When a sheet of H2MnO2 (+2% biaxial strain in its plane) is calculated with MACE-MPA-0 (machine-learned potential) (remark: without LO-TO splitting), the top zone-centre optical mode is 3719 cm⁻¹.